DFT results

crystal & case & method & remark & result \\
\hline
amorphous Si$_{40}$O$_{70}$ cell representing SiOₓ at x = 1.75 & reaction Si-O + HCl → Si-Cl + H-O of one molecule with one Si-O bond, at one 1.64 Å bond picked for a low product, with the attacked Si bonded to 3 O and 1 Si, and the leaving O to 2 Si at an angle of 139° to the bond & PBE0-D3(BJ) on r²SCAN+rVV10 geometries & not checked against measurements; the glass is a bond-switching model & energy of the molecule beside the bond before it reacts (relative to the free gas and the empty glass) 0.68 eV \\
Co at the Rh(111)/TaN(0001) coincidence interface with N-terminated WC-type TaN & solute coverage 1 atom per 1.00 nm², 16:13 coincidence cell, 13.9° rotation, TaN strained 1.5% and 1.5% & r²SCAN & not checked against measurements; an idealized interface, with no sites tried inside the TaN & segregation energy from a substitutional site in bulk Rh (negative if bound) (most stable site) -0.41 eV \\
amorphous In-Ga-O with In:Ga = 2:1 & O atom (neighbours Ga at 1.82 Å (which has 4 O), Ga at 1.93 Å (5 O), In at 2.09 Å (6 O); 2.7 Å from the defect) at an O vacancy holding one H (charge -1; as H on metal; the missing O was bonded to 1 In and 2 Ga; nearest metals Ga at 1.7 Å, Ga at 1.9 Å, In at 1.9 Å, In at 3.2 Å and In at 3.3 Å) & LAK on r²SCAN geometries & such values missed their lab check; a learned potential made the glass; it may ionize in a larger cell; metals trap two of the electrons, and in HSE06 such forms are almost never as stable as charge +1 & quadrupole coupling C_Q of ¹⁷O 5.10 MHz; field-gradient asymmetry η 0.18 \\
2H-tungsten(IV) selenide & substitutional phosphorus impurity at the selenium site (P$_\text{Se}$), 2H polytype, at the measured lattice, charge -1, C3v symmetry, local vibrational mode: the 2nd highest of 2, 2-fold degenerate & HSE & - & harmonic wavenumber 345 cm-1 \\